First-principles data

- interphase-boundary diffusion of Se along coincidence-matched Rh(111)/Al-terminated α-Al₂O₃(0001), periodic interface cell with 3:1 surface cells, 30° between the lattices, Al₂O₃ strain -2.2% × -2.2%: RPBE (remark: the same calculation in r2SCAN missed its lab check; an idealized interface; the cell's two interfaces act on each other across the thin layer) migration energy of the substitutional selenium–rhodium vacancy complex along [1̄01] 1.35 eV, migration energy of the substitutional selenium–rhodium vacancy complex along [12̄1] 1.35 eV